{"compound": "OH/H-terminated Si0.5Ge0.5(100) (OH on Si and H on Ge of each dimer, alternating sides along the row)", "system": "Cl atom (in Cl5Si2; bonded to Si; one of 5 alike) of the adsorbed product of the step O-H* + Si2Cl6 → O-Si(SiCl3)Cl2* + HCl (SiCl3 = trichlorosilyl), adsorption density 0.82 nm⁻²", "method": "HSE06 ΔSCF on r2SCAN+rVV10 geometries", "remark": "its lab check passed, but had no case like this; one random arrangement of the alloy; the product may have lower forms", "Cl 2p3/2 core ionization energy (relative to the vacuum level of the surface with no adsorbate, calibrated using one experimental peak) [eV]": 204.89}
{"compound": "β-Si3N4(0001) slab with 6.0 F and 6.0 NH per nm² on its surface", "system": "Cl atom (bonded to Hf; one of 4 alike) of intact adsorbed HfCl4, adsorption density 0.67 nm⁻²", "method": "HSE06 ΔSCF on r2SCAN+rVV10 geometries", "remark": "its lab check passed, but had no case like this", "Cl 2p3/2 core ionization energy (relative to the vacuum level of the surface with no adsorbate, calibrated using one experimental peak) [eV]": 204.71}
{"compound": "adsorbate-free (111) surface of CoSi2 with Si/Co/Si as its top three atomic layers", "system": "Cl atom (bonded to Al, and to Si of the surface; one of 2 alike) of intact adsorbed AlMeCl2, adsorption density 0.91 nm⁻²", "method": "PBEsol ΔSCF on r2SCAN+rVV10 geometries", "remark": "its lab check passed, but had no case like this; at best metastable, as a reacted form is lower", "EB(Cl 2p3/2) (EF = 0, calibrated to one experimental line) [eV]": 199.05}
{"compound": "clean AlN(10-10)", "system": "Cl atom (in Cl4Ta; bonded to Ta) of reacted TaCl5 (split into Cl4Ta (on Al and N) and Cl (on Al)), adsorption density 1.08 nm⁻²", "method": "r2SCAN ΔSCF on r2SCAN+rVV10 geometries", "remark": "its lab check passed, but had no case like this; other products may be lower", "Cl 2p3/2 core ionization energy (relative to the vacuum level of the surface with no adsorbate, calibrated using one experimental peak) [eV]": 203.43}